Formula  System  Functional  Remark  Free energy of reaction (each gas at 1 bar, 25 °C) [eV]  Free energy of reaction (each gas at 1 bar, 400 °C) [eV]  Free energy of reaction (each gas at 1 bar, 900 °C) [eV]
non-crystalline SrTiO3  reaction Ti-O + H2O → Ti-OH + H-O of one molecule with one Ti-O bond, for cleavage of one typical 1.87 Å bond between the Ti under attack (bound to 4 O) and the departing O (bound to 2 Ti and 2 Sr, at 89°, 91° and 136° to that bond)  r2SCAN+rVV10  this method missed its lab check on reaction energies; a learned potential made the glass; other bonds change too; the search is unsure in glasses with a metal  0.19  0.82  1.62
borophosphosilicate glass with three B and two P to 14 Si (modelled as Si28B6P4O75)  reaction B-O + HCl → B-Cl + H-O of one molecule with one B-O bond, at one 1.38 Å bond picked as typical, with the attacked B bonded to 3 O, and the leaving O to 1 B and 1 P at an angle of 142° to the bond  r2SCAN+rVV10  this method missed its lab check on reaction energies; the glass is a bond-switching model  1.09  1.68  2.42